First-principles data

## In₂O₃ with an amorphous structure, reaction In-O + H2 → In-H + H-O of one molecule with one In-O bond, single reaction site chosen for low E_product, 2.05 Å bond, first shell of attacked In: 5 O, of leaving O: 3 In, θ at O = 100° and 141° relative to the bond
r2SCAN+rVV10 results
remark: a learned potential made the glass; reducing the cations instead may be far more favourable; the attacked bond doesn't fully break
zero-point energy correction to the transition-state energy relative to the free gas and the empty glass: 0.06 eV

## GeO₂ with an amorphous structure, reaction Ge-O + HCl → Ge-Cl + H-O of one molecule with one Ge-O bond, at one Ge–O–Ge linkage of 136°, 1.74 Å breaking bond selected for a low-energy final state, target Ge bonded to 4 O, leaving O to 2 Ge
r2SCAN+rVV10 results
remark: a learned potential made the glass; the attacked bond doesn't fully break
zero-point energy correction to the transition-state energy relative to the free gas and the empty glass: -0.01 eV
change in zero-point energy on reaction (from the free molecule and the empty glass): 0.14 eV

## amorphous SiO₂ with one OH group per six Si atoms (Si₃₆O₇₅H₆ model), reaction Si-OH + H2S → Si-SH + H2O of one molecule with one Si-OH bond, for a representative 1.62 Å bond between the Si under attack (bound to 4 O) and the leaving-group O (bound to 1 H and 1 Si, bond angle 114°)
r2SCAN+rVV10 results
remark: the glass is a bond-switching model; the highest of 2 saddles
zero-point energy correction to the transition-state energy relative to the free gas and the empty glass: 0.15 eV

## densified SiO₂ glass, reaction Si-O + HCl → Si-Cl + H-O of one molecule with one Si-O bond, single 1.64 Å bond picked for low TS energy, attacked Si 4-fold coordinated by O, leaving O 2-fold coordinated by Si, bond angle at that O 133°
r2SCAN+rVV10 results
remark: the glass is a bond-switching model; rough, as the saddle's unstable mode wasn't resolved; a higher saddle may lie on the way
zero-point energy correction to the transition-state energy relative to the free gas and the empty glass: 0.06 eV

## WO₃ with an amorphous structure, reaction W-O + H2 → W-H + H-O of one molecule with one W-O bond, at one 1.7 Å bond picked for a low product, with the attacked W bonded to 4 O, and the leaving O to 1 W
r2SCAN+rVV10 results
remark: a learned potential made the glass; its cells are open ones, with large voids; reducing the cations instead may be far more favourable; the attacked bond doesn't fully break
zero-point energy correction to the transition-state energy relative to the free gas and the empty glass: 0.10 eV

## borophosphosilicate glass with three B and two P to 14 Si (modelled as Si28B6P4O75), reaction P=O + HCl → P(Cl)-OH of one molecule with one P=O bond, at one 1.45 Å bond picked as typical, with the attacked P bonded to O at 1.45, O at 1.56, O at 1.56 and O at 1.58 Å, and the double bond's O to 1 P
r2SCAN+rVV10 results
remark: the glass is a bond-switching model; rough, as the saddle's unstable mode wasn't resolved; includes a lasting rearrangement of the glass
zero-point energy correction to the transition-state energy relative to the free gas and the empty glass: 0.11 eV

## H-containing amorphous SiOCN (11 at.% H, simulated as Si₄₀O₄₀N₁₈C₁₀H₁₄), reaction Si-C + HBr → Si-Br + H-C of one molecule with one Si-C bond, Si–C scission at a site chosen as representative, 1.86 Å bond, target Si bound to 2 O, 1 N and 1 C, leaving-group C to 2 H and 2 Si at 109°, 110° and 112° to the cleaved bond
r2SCAN+rVV10 results
remark: the glass is a bond-switching model; the highest of 2 saddles; a higher saddle may lie on the way
zero-point energy correction to the transition-state energy relative to the free gas and the empty glass: 0.00 eV

## non-crystalline SiOₓ of composition x = 1.75 (Si₄₀O₇₀ cell), reaction Si-Si + H2 → Si-H + H-Si of one molecule with one Si-Si bond, at one 2.33 Å bond picked for a low transition state and as typical, with the attacked Si bonded to 3 O and 1 Si, and the leaving Si to 2 O and 2 Si at angles of 103°, 113° and 114° to the bond
r2SCAN+rVV10 results
remark: the glass is a bond-switching model; other bonds change too
zero-point energy correction to the transition-state energy relative to the free gas and the empty glass: 0.13 eV

## phosphosilicate glass with one P to eight Si (modelled as Si32P4O74), reaction Si-O + CH3OH → Si-OCH3 + H-O of one molecule with one Si-O bond, at one 1.63 Å bond picked for a low transition state, with the attacked Si bonded to 4 O, and the leaving O to 1 P and 1 Si at an angle of 155° to the bond
r2SCAN+rVV10 results
remark: the glass is a bond-switching model; rough, as the saddle's unstable mode wasn't resolved
zero-point energy correction to the transition-state energy relative to the free gas and the empty glass: 0.07 eV

## amorphous Nb2O5, reaction Nb-O + CH3OH → Nb-OCH3 + H-O of one molecule with one Nb-O bond, at one 2.05 Å bond picked for a low transition state, with the attacked Nb bonded to 6 O, and the leaving O to 2 Nb at an angle of 135° to the bond
r2SCAN+rVV10 results
remark: a learned potential made the glass; the attacked bond doesn't fully break
zero-point energy correction to the transition-state energy relative to the free gas and the empty glass: -0.01 eV
change in zero-point energy on reaction (from the free molecule and the empty glass): 0.08 eV

## Hf₂Si₂O₅N₂ with an amorphous structure, reaction Hf-N + H2 → Hf-H + H-N of one molecule with one Hf-N bond, attack at Hf bearing 3 O and 2 N, at one 2.01 Å bond selected for a low-energy TS, leaving N attached to 4 Hf with its other bonds at 96°, 103° and 151° to this one
r2SCAN+rVV10 results
remark: a learned potential made the glass; the attacked bond doesn't fully break
zero-point energy correction to the transition-state energy relative to the free gas and the empty glass: 0.10 eV